Relaxed structures from a DFT study of W substituting for Co at the coincidence interface of Si-terminated CoSi2(111) with Ru(0001)

They can include metastable forms and reference structures, such as a clean host or a free molecule. Learned potentials proposed many of the starting structures, and made any amorphous part.

A periodic cell (Co31Si64W), relaxed in r2SCAN:
96
Lattice="10.6311 0 0 0 10.6311 0 0 0 10.6311" pbc="T T T"
Si 1.282 1.312 1.315
Si 9.314 1.314 1.317
Si 1.286 3.974 1.326
Si 9.311 3.971 1.322
Si 1.313 6.641 1.308
Si 3.969 6.62 1.318
Si 6.627 6.615 1.314
Si 9.283 6.643 1.311
Si 1.291 9.265 1.321
Si 3.984 9.274 1.304
Si 6.614 9.278 1.306
Si 9.305 9.261 1.316
Si 6.755 1.277 1.447
Si 3.873 4.045 1.415
Si 6.722 4.044 1.415
Si 3.835 1.288 1.452
Co 5.299 7.973 2.613
Co 10.613 7.95 2.648
Co 2.651 10.574 2.636
Co 7.948 10.576 2.638
Co 10.613 2.626 2.655
Co 5.296 2.654 2.664
Co 2.612 5.322 2.673
Co 7.982 5.321 2.671
Si 1.309 1.289 3.98
Si 3.97 1.311 4.005
Si 6.625 1.314 4.006
Si 9.289 1.285 3.976
Si 1.302 3.958 3.984
Si 3.961 3.975 4.001
Si 6.634 3.971 3.999
Si 9.294 3.963 3.986
Si 1.293 6.638 3.993
Si 3.978 6.64 3.973
Si 6.619 6.643 3.975
Si 9.303 6.633 3.991
Si 1.311 9.274 3.975
Si 3.967 9.264 3.995
Si 6.63 9.262 3.992
Si 9.287 9.277 3.979
Co 2.632 2.627 5.305
Co 7.965 2.626 5.303
Co 5.299 5.309 5.303
Co 10.614 5.291 5.303
Co 2.639 7.949 5.303
Co 7.958 7.95 5.303
Co 5.299 10.604 5.303
Co 10.614 10.601 5.303
Si 1.309 1.286 6.627
Si 3.97 1.313 6.603
Si 6.627 1.311 6.601
Si 9.288 1.289 6.631
Si 1.301 3.964 6.624
Si 3.963 3.972 6.605
Si 6.633 3.974 6.608
Si 9.297 3.957 6.62
Si 1.295 6.634 6.612
Si 3.977 6.644 6.634
Si 6.621 6.64 6.632
Si 9.301 6.638 6.615
Si 1.309 9.276 6.631
Si 3.971 9.262 6.612
Si 6.629 9.264 6.613
Si 9.287 9.274 6.63
Co 5.298 2.654 7.943
Co 2.614 5.323 7.935
Co 7.984 5.32 7.933
Co 10.615 2.626 7.953
Co 10.614 7.949 7.959
Co 5.299 7.972 7.994
Co 2.649 10.575 7.968
Co 7.947 10.575 7.972
Si 3.84 1.281 9.158
Si 6.758 1.285 9.155
Si 3.872 4.045 9.194
Si 6.725 4.044 9.191
Si 1.282 1.313 9.292
Si 9.317 1.311 9.289
Si 1.287 3.972 9.281
Si 9.309 3.974 9.284
Si 1.311 6.645 9.3
Si 3.971 6.616 9.289
Si 6.626 6.618 9.292
Si 9.286 6.64 9.296
Si 1.294 9.262 9.287
Si 3.983 9.28 9.303
Si 6.617 9.271 9.299
Si 9.305 9.264 9.289
W 5.3 2.539 10.619
Co 2.623 2.653 10.619
Co 7.973 2.652 10.618
Co 5.298 5.232 10.619
Co 10.614 5.309 10.619
Co 2.674 7.974 10.619
Co 7.923 7.973 10.619
Co 10.615 10.604 10.619

A periodic cell (Co34Ru52Si70W), relaxed in r2SCAN with the first 34 atoms held:
157
Lattice="9.3964 3.255 0 -7.5171 6.51 0 5.6379 -1.085 23.7908" pbc="T T T"
Ru 3.912 2.855 18.976
Ru 2.38 4.944 18.976
Ru 4.955 5.226 18.976
Ru 8.289 0.727 19.127
Ru 1.214 2.445 19.085
Ru 6.659 3.095 19.085
Ru 12.126 3.571 19.127
Ru 7.745 5.472 19.127
Ru 3.374 7.486 19.085
Ru 5.478 0.576 19.239
Ru -0.377 4.727 19.239
Ru 6.146 7.722 19.239
Ru 9.387 3.257 19.702
Si 7.393 1.989 21.032
Si 11.482 2.164 21.032
Si -1.889 5.427 21.043
Si 9.285 5.617 21.032
Si 3.792 1.95 21.06
Si 1.656 5.5 21.06
Si 5.798 5.575 21.06
Co 3.749 4.342 21.362
Co 9.461 1.158 21.522
Co 7.531 4.242 21.522
Co 11.167 4.371 21.522
Co 5.596 1.034 21.928
Co -0.04 4.396 21.928
Co 5.69 7.596 21.928
Si 1.897 3.27 22.482
Si 5.603 3.274 22.482
Si 9.387 3.257 22.494
Si 3.747 6.482 22.482
Si 7.528 0.05 22.628
Si 13.093 3.25 22.628
Si 7.539 6.47 22.628
Si -1.898 5.424 0.116
Si 3.763 2.182 0.166
Si 1.865 5.399 0.166
Si 5.599 5.434 0.165
Si -0.025 2.166 0.359
Si -5.656 5.427 0.358
Si -0.017 8.674 0.358
Co -3.737 4.326 0.96
Co 3.741 4.336 0.957
Co -0.034 4.38 0.959
Co -1.93 7.558 0.963
Co 1.897 1.109 1.067
Co 7.452 4.354 1.068
Co 1.866 7.544 1.067
Si 5.584 3.225 1.779
Si 9.373 3.249 1.802
Si -1.89 3.274 1.779
Si 1.852 3.291 1.765
Si -3.767 6.479 1.785
Si -0.047 6.505 1.782
Si 3.773 6.486 1.775
Si 1.843 1.078 3.343
Si -3.795 4.329 3.284
Si -0.03 4.334 3.281
Si 3.732 4.33 3.279
Si 7.476 4.321 3.342
Si -1.911 7.586 3.288
Si 1.856 7.581 3.341
Co -1.922 3.242 4.058
Co 5.592 3.24 4.074
Co 9.361 3.237 4.08
Co 1.854 3.255 4.05
Co -3.794 6.504 4.067
Co -0.022 6.498 4.064
Co 3.73 6.485 4.07
Si -0.036 2.164 4.78
Si 7.474 2.153 4.819
Si -1.914 5.413 4.771
Si 3.73 8.659 4.813
Si 3.717 2.16 4.853
Si 1.853 5.403 4.861
Si 5.597 5.41 4.855
Si 1.843 3.239 6.337
Si -1.975 3.266 6.339
Si 0.014 6.475 6.333
Si 9.34 3.218 6.353
Si 5.573 3.263 6.36
Si -3.798 6.518 6.351
Si 3.694 6.465 6.368
Co -0.084 2.189 7.048
Co -1.886 5.45 7.032
Co 7.438 2.11 7.121
Co 3.745 8.638 7.101
Co 3.713 2.197 7.19
Co 1.845 5.354 7.209
Co 5.55 5.427 7.194
Si 1.804 1.069 7.778
Si 7.449 4.315 7.777
Si 5.531 1.079 7.905
Si -0.05 4.316 7.898
Si 1.852 7.557 7.853
Si 5.65 7.6 7.952
Si 3.712 4.33 8.06
Si -1.802 5.503 9.193
Si -0.179 2.187 9.272
Si 7.379 1.944 9.359
Si 3.751 8.641 9.353
Si 3.618 2.164 9.47
Si 1.792 5.313 9.504
Si 5.584 5.356 9.493
Co 1.614 1.085 9.976
Co 7.493 4.071 9.989
Co 1.813 7.526 10.114
Co -0.303 4.322 10.388
Co 5.348 0.837 10.461
Co 3.666 4.288 10.59
W 5.989 7.695 10.614
Si 5.72 3.032 10.891
Si 1.541 3.095 10.938
Si -0.054 6.569 10.944
Si 3.72 6.695 10.899
Si 9.351 3.165 10.984
Si 3.202 0.182 11.107
Si 7.666 5.907 11.134
Ru 1.355 0.954 12.718
Ru 7.874 3.952 12.746
Ru -1.859 5.446 12.699
Ru 2.04 8.105 12.798
Ru 6.729 1.414 12.872
Ru -0.226 3.22 12.9
Ru 0.843 5.623 12.91
Ru 4.767 8.374 12.936
Ru 4.149 1.234 12.958
Ru 2.539 3.466 12.987
Ru 5.128 3.745 12.989
Ru 3.602 5.829 13.009
Ru 6.295 6.245 12.993
Ru 2.743 0.259 14.949
Ru 1.136 2.445 14.944
Ru 6.705 3.01 14.937
Ru 9.393 3.261 14.879
Ru 0.713 7.267 14.922
Ru 5.516 0.467 14.988
Ru 3.922 2.733 15.024
Ru -0.48 4.761 14.976
Ru 2.245 5.003 15.024
Ru 5.079 5.302 15.038
Ru 7.818 5.513 14.956
Ru 3.431 7.559 14.964
Ru 6.239 7.821 15.01
Ru 2.415 3.378 16.972
Ru 5.26 3.669 16.971
Ru 7.995 3.915 17.049
Ru 3.576 5.977 16.971
Ru 4.072 1.133 17.061
Ru 6.8 1.432 17.08
Ru 9.507 1.725 17.054
Ru -0.291 3.165 17.089
Ru 10.657 4.133 17.054
Ru 0.805 5.677 17.055
Ru 6.375 6.234 17.064
Ru 4.752 8.442 17.093
Ru -1.881 5.43 17.15

A periodic cell (Co34Ru52Si70W), relaxed in r2SCAN with the first 34 atoms held:
157
Lattice="9.3964 3.255 0 -7.5171 6.51 0 5.6379 -1.085 23.7908" pbc="T T T"
Ru 3.912 2.855 18.976
Ru 2.38 4.944 18.976
Ru 4.955 5.226 18.976
Ru 8.289 0.727 19.127
Ru 1.214 2.445 19.085
Ru 6.659 3.095 19.085
Ru 12.126 3.571 19.127
Ru 7.745 5.472 19.127
Ru 3.374 7.486 19.085
Ru 5.478 0.576 19.239
Ru -0.377 4.727 19.239
Ru 6.146 7.722 19.239
Ru 9.387 3.257 19.702
Si 7.393 1.989 21.032
Si 11.482 2.164 21.032
Si -1.889 5.427 21.043
Si 9.285 5.617 21.032
Si 3.792 1.95 21.06
Si 1.656 5.5 21.06
Si 5.798 5.575 21.06
Co 3.749 4.342 21.362
Co 9.461 1.158 21.522
Co 7.531 4.242 21.522
Co 11.167 4.371 21.522
Co 5.596 1.034 21.928
Co -0.04 4.396 21.928
Co 5.69 7.596 21.928
Si 1.897 3.27 22.482
Si 5.603 3.274 22.482
Si 9.387 3.257 22.494
Si 3.747 6.482 22.482
Si 7.528 0.05 22.628
Si 13.093 3.25 22.628
Si 7.539 6.47 22.628
Si -1.931 5.428 0.117
Si 3.722 2.186 0.171
Si 1.821 5.404 0.171
Si 5.562 5.431 0.169
Si -0.07 2.175 0.365
Si -5.703 5.433 0.366
Si -0.061 8.682 0.358
Co -3.778 4.324 0.96
Co 3.685 4.335 0.963
Co -0.082 4.39 0.972
Co -1.974 7.567 0.962
Co 1.844 1.114 1.079
Co 7.409 4.361 1.077
Co 1.816 7.553 1.075
Si 5.53 3.236 1.776
Si -1.943 3.276 1.81
Si 1.786 3.295 1.798
Si 9.312 3.258 1.83
Si -3.813 6.48 1.764
Si -0.104 6.519 1.801
Si 3.723 6.488 1.762
Si -3.88 4.329 3.287
Si 3.604 4.335 3.291
Si -0.137 4.36 3.301
Si -2.015 7.61 3.289
Si 1.711 1.104 3.362
Si 7.367 4.35 3.354
Si 1.728 7.616 3.354
Co -3.908 6.518 4.034
Co 3.607 6.5 4.044
Co -2.006 3.255 4.108
Co 1.705 3.267 4.105
Co 5.48 3.268 4.065
Co 9.224 3.273 4.132
Co -0.147 6.53 4.088
Si 3.603 2.178 4.812
Si -2.032 5.438 4.784
Si 5.475 5.435 4.843
Si 3.615 8.672 4.767
Si -0.167 2.176 4.931
Si 7.329 2.179 4.88
Si 1.716 5.434 4.863
Si -3.942 6.516 6.305
Si 3.524 6.496 6.341
Si -2.075 3.229 6.397
Si 1.651 3.271 6.391
Si 5.418 3.31 6.361
Si 9.096 3.268 6.413
Si -0.187 6.525 6.372
Co 3.504 8.671 7.029
Co 3.564 2.198 7.11
Co -2.047 5.412 7.052
Co 7.223 2.173 7.209
Co 1.665 5.412 7.197
Co 5.395 5.469 7.157
Co -0.248 2.157 7.341
Si 1.693 1.055 7.688
Si 5.398 7.675 7.784
Si 5.346 1.04 7.929
Si 1.611 7.593 7.896
Si 7.179 4.337 8.037
Si -0.191 4.35 7.976
Si 3.546 4.371 7.981
Si -2.049 5.357 9.247
Si 3.342 2.2 9.331
Si 3.322 8.793 9.264
Si 5.241 5.762 9.399
Si 7.05 2.14 9.473
Si 1.659 5.443 9.493
Si -0.613 2.266 9.593
Co 1.347 1.236 9.869
Co 5.342 8.01 10.057
Co 1.505 7.636 10.193
Co 4.989 0.699 10.295
Co -0.282 4.421 10.419
Co 3.611 4.471 10.426
W 6.792 4.333 10.721
Si 1.526 3.207 10.913
Si -0.371 6.589 10.891
Si 7.072 6.842 10.94
Si 3.515 6.927 10.934
Si 4.953 2.708 11.031
Si 9.136 3.303 10.952
Si 2.914 0.198 11.053
Ru 1.327 0.974 12.706
Ru -1.8 5.433 12.664
Ru 0.917 5.671 12.807
Ru 2.081 8.153 12.796
Ru 4.839 8.34 12.818
Ru 4.154 1.168 12.882
Ru 6.828 1.435 12.879
Ru -0.258 3.189 12.861
Ru 2.629 3.473 12.92
Ru 5.306 3.768 13.014
Ru 8.003 3.971 12.974
Ru 3.659 5.84 12.971
Ru 6.422 6.101 13.019
Ru 2.777 0.234 14.911
Ru 1.179 2.475 14.902
Ru -0.43 4.766 14.894
Ru 0.76 7.266 14.903
Ru 3.503 7.557 14.93
Ru 5.557 0.466 14.95
Ru 3.962 2.707 14.992
Ru 6.747 2.985 15.008
Ru 9.475 3.241 14.955
Ru 2.286 5.003 14.963
Ru 7.871 5.526 15.022
Ru 6.269 7.821 14.987
Ru 5.085 5.307 15.054
Ru 4.095 1.123 17.04
Ru 2.446 3.385 16.951
Ru 5.261 3.663 16.975
Ru 10.711 4.163 17.035
Ru 0.83 5.669 17.033
Ru 3.581 5.978 16.964
Ru 6.815 1.408 17.095
Ru 9.544 1.705 17.058
Ru -0.253 3.187 17.084
Ru 8.042 3.908 17.087
Ru -1.859 5.432 17.121
Ru 6.385 6.247 17.065
Ru 4.771 8.442 17.08

A periodic cell (Co34Ru52Si70W), relaxed in r2SCAN with the first 34 atoms held:
157
Lattice="9.3964 3.255 0 -7.5171 6.51 0 5.6379 -1.085 23.7908" pbc="T T T"
Ru 3.912 2.855 18.976
Ru 2.38 4.944 18.976
Ru 4.955 5.226 18.976
Ru 8.289 0.727 19.127
Ru 1.214 2.445 19.085
Ru 6.659 3.095 19.085
Ru 12.126 3.571 19.127
Ru 7.745 5.472 19.127
Ru 3.374 7.486 19.085
Ru 5.478 0.576 19.239
Ru -0.377 4.727 19.239
Ru 6.146 7.722 19.239
Ru 9.387 3.257 19.702
Si 7.393 1.989 21.032
Si 11.482 2.164 21.032
Si -1.889 5.427 21.043
Si 9.285 5.617 21.032
Si 3.792 1.95 21.06
Si 1.656 5.5 21.06
Si 5.798 5.575 21.06
Co 3.749 4.342 21.362
Co 9.461 1.158 21.522
Co 7.531 4.242 21.522
Co 11.167 4.371 21.522
Co 5.596 1.034 21.928
Co -0.04 4.396 21.928
Co 5.69 7.596 21.928
Si 1.897 3.27 22.482
Si 5.603 3.274 22.482
Si 9.387 3.257 22.494
Si 3.747 6.482 22.482
Si 7.528 0.05 22.628
Si 13.093 3.25 22.628
Si 7.539 6.47 22.628
Si -1.89 5.428 0.119
Si 3.77 2.185 0.165
Si 1.869 5.403 0.165
Si 5.606 5.439 0.165
Si -0.013 2.175 0.361
Si -5.646 5.43 0.361
Si -0.011 8.68 0.361
Co -3.724 4.33 0.965
Co 3.747 4.341 0.953
Co -0.024 4.388 0.967
Co -1.923 7.563 0.967
Co 1.91 1.113 1.07
Co 7.462 4.364 1.07
Co 1.87 7.548 1.069
Si 5.593 3.233 1.772
Si -1.876 3.281 1.805
Si 1.864 3.296 1.771
Si 9.384 3.256 1.799
Si -3.756 6.484 1.804
Si -0.04 6.511 1.806
Si 3.783 6.493 1.77
Si 1.881 1.086 3.348
Si -3.762 4.341 3.292
Si 3.748 4.341 3.274
Si -0.013 4.35 3.293
Si 7.502 4.355 3.348
Si -1.895 7.592 3.293
Si 1.861 7.587 3.347
Co -1.891 3.277 4.098
Co 1.874 3.27 4.056
Co 5.612 3.255 4.057
Co 9.385 3.256 4.07
Co -3.753 6.502 4.097
Co -0.028 6.501 4.1
Co 3.757 6.498 4.054
Si -0.004 2.179 4.798
Si 3.745 2.174 4.846
Si 7.494 2.173 4.798
Si 1.873 5.425 4.845
Si 5.625 5.422 4.846
Si 3.75 8.668 4.797
Si -1.891 5.426 4.898
Si 9.387 3.257 6.335
Si -1.911 3.285 6.379
Si 1.898 3.276 6.354
Si 5.597 3.273 6.356
Si -3.732 6.517 6.378
Si -0.022 6.478 6.379
Si 3.751 6.477 6.353
Co 7.461 2.142 7.077
Co -0.012 2.225 7.075
Co 3.798 8.654 7.074
Co 3.759 2.186 7.162
Co 1.878 5.409 7.162
Co 5.608 5.429 7.164
Co -1.889 5.426 7.255
Si 1.864 1.086 7.756
Si 7.507 4.336 7.755
Si 1.873 7.599 7.755
Si 5.564 1.074 7.995
Si 3.748 4.339 8.043
Si 0.012 4.399 7.992
Si 5.668 7.547 7.995
Si 7.358 2.088 9.308
Si -0.009 2.338 9.307
Si 3.893 8.596 9.306
Si 3.625 2.116 9.434
Si 5.734 5.348 9.435
Si 1.883 5.563 9.432
Si -1.889 5.426 9.546
Co 1.647 0.932 9.972
Co 7.747 4.226 9.971
Co 1.847 7.865 9.97
Co 5.495 1.055 10.459
Co 0.033 4.471 10.457
Co 5.72 7.497 10.459
W 3.742 4.34 10.709
Si 3.467 0.004 10.961
Si 1.66 2.901 10.983
Si 6.031 3.252 10.979
Si 7.644 6.266 10.963
Si 0.134 6.752 10.962
Si 3.547 6.866 10.98
Si 9.384 3.257 11.193
Ru -1.89 5.431 12.277
Ru 1.409 0.993 12.768
Ru 7.814 3.994 12.766
Ru 2.018 8.042 12.768
Ru 4.122 1.191 12.918
Ru 6.713 1.438 12.868
Ru -0.249 3.229 12.868
Ru 0.833 5.592 12.919
Ru 6.29 6.244 12.921
Ru 4.781 8.361 12.868
Ru 2.53 3.45 13.047
Ru 5.129 3.736 13.046
Ru 3.584 5.844 13.047
Ru 2.747 0.238 14.934
Ru 9.385 3.257 14.901
Ru 7.804 5.525 14.934
Ru 0.697 7.26 14.934
Ru 5.513 0.456 14.967
Ru 1.105 2.448 14.967
Ru 3.918 2.698 15.038
Ru 6.711 2.997 14.964
Ru -0.497 4.758 14.969
Ru 2.242 5.016 15.04
Ru 5.086 5.309 15.04
Ru 3.434 7.581 14.965
Ru 6.232 7.814 14.967
Ru 2.414 3.376 16.972
Ru 5.253 3.67 16.971
Ru 3.577 5.984 16.973
Ru 4.073 1.117 17.06
Ru 6.792 1.421 17.089
Ru 9.503 1.719 17.051
Ru -0.306 3.167 17.09
Ru 7.994 3.925 17.05
Ru 10.659 4.127 17.052
Ru -1.889 5.428 17.128
Ru 0.792 5.675 17.06
Ru 6.379 6.237 17.059
Ru 4.757 8.441 17.09

A slab (Co34Ru52Si70W), relaxed in r2SCAN with the first 34 atoms held:
157
Lattice="9.3964 3.255 0 -7.5171 6.51 0 0 0 34.78" pbc="T T F"
Ru 3.912 2.855 12.574
Ru 2.38 4.944 12.574
Ru 4.955 5.226 12.574
Ru -1.651 2.217 12.725
Ru 1.214 2.445 12.683
Ru 6.659 3.095 12.683
Ru -4.788 6.826 12.725
Ru 0.772 7.237 12.725
Ru 3.374 7.486 12.683
Ru -3.25 4.467 12.837
Ru -0.377 4.727 12.837
Ru -2.039 7.086 12.837
Ru 9.387 3.257 13.3
Si -0.111 2.362 14.631
Si -5.432 5.419 14.631
Si -1.889 5.427 14.641
Si -0.124 8.499 14.631
Si 3.792 1.951 14.658
Si 1.656 5.5 14.658
Si 5.798 5.575 14.658
Co 3.749 4.342 14.96
Co 1.771 1.116 15.12
Co 7.531 4.242 15.12
Co 1.944 7.668 15.12
Co -3.706 4.341 15.526
Co -0.04 4.396 15.526
Co -1.921 7.544 15.526
Si 1.897 3.27 16.08
Si 5.603 3.274 16.08
Si 9.387 3.257 16.092
Si 3.747 6.482 16.08
Si -1.857 3.215 16.226
Si -3.821 6.505 16.226
Si 0.011 6.56 16.226
Ru 1.297 0.908 6.505
Ru -3.039 2.942 6.517
Ru -0.306 3.17 6.52
Ru 2.449 3.412 6.504
Ru 5.206 3.676 6.503
Ru 7.95 3.931 6.504
Ru -4.63 5.182 6.52
Ru -1.886 5.424 6.523
Ru 0.841 5.671 6.517
Ru 3.6 5.932 6.504
Ru -3.463 7.665 6.517
Ru -0.722 7.922 6.518
Ru 2.006 8.181 6.504
Ru -1.592 2.255 8.539
Ru 1.123 2.482 8.517
Ru 3.912 2.736 8.513
Ru 6.674 2.993 8.517
Ru 9.387 3.256 8.533
Ru 2.28 5.003 8.514
Ru 5.059 5.282 8.514
Ru -4.779 6.754 8.539
Ru 0.709 7.266 8.539
Ru 3.455 7.546 8.517
Ru -3.184 4.534 8.562
Ru -0.466 4.749 8.562
Ru -2.012 6.995 8.561
Ru 2.43 3.393 10.542
Ru 5.231 3.674 10.542
Ru 3.588 5.96 10.542
Ru -3.04 2.961 10.634
Ru 0.824 5.664 10.635
Ru -3.448 7.659 10.634
Ru 1.266 0.893 10.66
Ru -0.296 3.167 10.681
Ru 7.978 3.916 10.661
Ru -4.642 5.178 10.681
Ru -1.888 5.428 10.723
Ru -0.728 7.937 10.682
Ru 2.003 8.217 10.66
Si 3.748 4.344 17.514
Si 1.849 1.098 17.561
Si 7.512 4.319 17.562
Si 1.892 7.61 17.563
Si -3.766 4.337 17.754
Si -0.008 4.345 17.753
Si -1.893 7.601 17.753
Co 1.914 3.243 18.365
Co 5.616 3.311 18.367
Co 9.392 3.256 18.358
Co 3.716 6.478 18.373
Co -1.883 3.207 18.476
Co -3.812 6.531 18.471
Co 0.029 6.54 18.468
Si 0.028 2.154 19.191
Si 3.767 2.196 19.196
Si -5.675 5.4 19.191
Si -1.89 5.425 19.203
Si 1.879 5.399 19.204
Si 5.602 5.435 19.22
Si -0.015 8.724 19.164
Si 0.006 0.002 20.69
Si 1.873 3.251 20.702
Si 5.628 3.277 20.702
Si 3.741 6.507 20.711
Si -1.884 3.241 20.765
Si -3.775 6.508 20.758
Si -0.006 6.507 20.752
Co 0.003 8.699 21.448
Co 0.013 2.153 21.495
Co 3.745 2.181 21.482
Co -5.653 5.416 21.495
Co -1.892 5.412 21.484
Co 1.868 5.41 21.5
Co 5.615 5.436 21.524
Si 7.509 4.344 22.249
Si -1.883 7.6 22.18
Si 1.866 7.589 22.244
Si 1.885 1.076 22.284
Si -3.773 4.347 22.292
Si -0.015 4.323 22.252
Si 3.745 4.336 22.261
Si 0.025 8.697 23.743
Si 0.008 2.138 23.809
Si 3.752 2.176 23.783
Si -5.658 5.418 23.805
Si -1.9 5.43 23.775
Si 1.858 5.409 23.797
Si 5.625 5.455 23.825
Co -1.85 7.619 24.439
Co 1.918 1.064 24.616
Co -0.042 4.319 24.55
Co 3.737 4.346 24.574
Co 7.506 4.326 24.557
Co -3.764 4.389 24.628
Co 1.856 7.579 24.552
Si 1.852 3.251 25.343
Si 5.609 3.285 25.299
Si -0.005 6.469 25.3
Si 3.746 6.532 25.346
Si 1.882 9.749 25.348
Si -1.91 3.227 25.355
Si -3.694 6.548 25.47
Si -1.728 7.699 26.599
Si -0.099 4.3 26.84
Si 1.766 7.541 26.845
Si 1.93 1.079 26.936
Si 7.455 4.218 26.864
Si -3.751 4.373 26.949
Si 3.678 4.376 26.866
Co -1.927 3.079 27.635
Co 1.765 3.313 27.616
Co 3.688 6.564 27.623
Co 1.898 9.684 27.633
Co 5.503 3.127 27.664
Co -0.212 6.468 27.664
W -3.349 6.751 28.061
Si -0.017 2.096 28.235
Si 5.548 5.353 28.247
Si 1.775 5.468 28.249
Si 0.008 8.671 28.296
Si -5.51 5.502 28.377
Si 3.508 2.515 28.601
Si -1.742 5.017 28.592

A slab (Co34Ru52Si70W), relaxed in r2SCAN with the first 34 atoms held:
157
Lattice="9.3964 3.255 0 -7.5171 6.51 0 0 0 34.78" pbc="T T F"
Ru 3.912 2.855 12.574
Ru 2.38 4.944 12.574
Ru 4.955 5.226 12.574
Ru -1.651 2.217 12.725
Ru 1.214 2.445 12.683
Ru 6.659 3.095 12.683
Ru -4.788 6.826 12.725
Ru 0.772 7.237 12.725
Ru 3.374 7.486 12.683
Ru -3.25 4.467 12.837
Ru -0.377 4.727 12.837
Ru -2.039 7.086 12.837
Ru 9.387 3.257 13.3
Si -0.111 2.362 14.631
Si -5.432 5.419 14.631
Si -1.889 5.427 14.641
Si -0.124 8.499 14.631
Si 3.792 1.951 14.658
Si 1.656 5.5 14.658
Si 5.798 5.575 14.658
Co 3.749 4.342 14.96
Co 1.771 1.116 15.12
Co 7.531 4.242 15.12
Co 1.944 7.668 15.12
Co -3.706 4.341 15.526
Co -0.04 4.396 15.526
Co -1.921 7.544 15.526
Si 1.897 3.27 16.08
Si 5.603 3.274 16.08
Si 9.387 3.257 16.092
Si 3.747 6.482 16.08
Si -1.857 3.215 16.226
Si -3.821 6.505 16.226
Si 0.011 6.56 16.226
Ru 1.297 0.908 6.505
Ru -3.039 2.942 6.517
Ru -0.306 3.17 6.52
Ru 2.449 3.412 6.504
Ru 5.206 3.676 6.503
Ru 7.95 3.931 6.504
Ru -4.631 5.183 6.52
Ru -1.886 5.425 6.523
Ru 0.841 5.671 6.517
Ru 3.6 5.933 6.504
Ru -3.463 7.665 6.517
Ru -0.722 7.923 6.518
Ru 2.006 8.181 6.504
Ru -1.592 2.255 8.539
Ru 1.123 2.482 8.517
Ru 3.912 2.736 8.513
Ru 6.673 2.993 8.517
Ru 9.387 3.256 8.533
Ru 2.28 5.003 8.514
Ru 5.059 5.282 8.514
Ru -4.779 6.754 8.539
Ru 0.709 7.266 8.539
Ru 3.455 7.546 8.518
Ru -3.184 4.534 8.562
Ru -0.466 4.75 8.562
Ru -2.012 6.995 8.561
Ru 2.43 3.394 10.542
Ru 5.231 3.674 10.542
Ru 3.588 5.96 10.542
Ru -3.04 2.961 10.634
Ru 0.824 5.664 10.634
Ru -3.448 7.659 10.634
Ru 1.266 0.893 10.66
Ru -0.296 3.168 10.681
Ru 7.978 3.916 10.661
Ru -4.642 5.178 10.681
Ru -1.888 5.429 10.723
Ru -0.728 7.937 10.682
Ru 2.003 8.217 10.661
Si 3.749 4.342 17.511
Si 1.848 1.098 17.563
Si 7.508 4.32 17.562
Si 1.888 7.609 17.564
Si -3.767 4.338 17.754
Si -0.009 4.348 17.754
Si -1.892 7.6 17.754
Co 1.916 3.244 18.363
Co 5.616 3.307 18.368
Co 9.384 3.257 18.354
Co 3.715 6.474 18.369
Co -1.885 3.212 18.473
Co -3.81 6.532 18.471
Co 0.026 6.541 18.476
Si 0.025 2.157 19.175
Si 3.766 2.196 19.199
Si -5.681 5.401 19.169
Si -1.891 5.428 19.216
Si 1.877 5.399 19.201
Si 5.602 5.432 19.216
Si -0.02 8.722 19.186
Si 1.873 3.254 20.698
Si 5.631 3.274 20.705
Si 9.377 3.254 20.685
Si 3.745 6.5 20.706
Si -1.899 3.259 20.762
Si -3.77 6.517 20.758
Si -0.013 6.516 20.764
Co -0.015 2.165 21.463
Co 3.761 2.191 21.49
Co -5.662 5.415 21.455
Co -1.898 5.428 21.509
Co 1.869 5.414 21.496
Co 5.625 5.428 21.52
Co -0.018 8.697 21.485
Si 1.868 1.082 22.193
Si -0.015 4.331 22.248
Si 1.861 7.595 22.238
Si -3.786 4.343 22.265
Si 3.748 4.348 22.276
Si 7.513 4.343 22.281
Si -1.89 7.604 22.267
Si -0.005 2.169 23.769
Si 3.773 2.212 23.785
Si -5.674 5.428 23.759
Si -1.907 5.423 23.801
Si 1.86 5.42 23.791
Si 5.65 5.418 23.825
Si -0.027 8.673 23.795
Co 1.895 1.109 24.463
Co 1.847 7.586 24.539
Co -0.022 4.331 24.551
Co 7.559 4.313 24.612
Co -3.804 4.352 24.573
Co 3.751 4.368 24.595
Co -1.908 7.598 24.582
Si -1.897 3.242 25.329
Si 1.863 3.284 25.325
Si -3.769 6.509 25.337
Si -0.048 6.492 25.333
Si 5.637 3.263 25.354
Si -7.456 6.487 25.395
Si 3.723 6.525 25.372
Si 1.965 1.186 26.657
Si -3.81 4.333 26.841
Si 1.747 7.495 26.797
Si -0.039 4.303 26.852
Si 7.633 4.278 26.921
Si 3.722 4.373 26.903
Si -1.948 7.592 26.896
Co -1.937 3.24 27.603
Co 5.661 3.293 27.625
Co -0.101 6.463 27.633
Co 1.844 3.192 27.666
Co -3.917 6.533 27.703
Co 3.64 6.586 27.722
W -7.038 6.329 27.966
Si 3.813 2.251 28.29
Si -1.986 5.402 28.266
Si 1.785 5.354 28.3
Si 5.583 5.459 28.258
Si -0.01 8.672 28.341
Si -0.139 2.222 28.42
Si -5.074 5.076 28.91
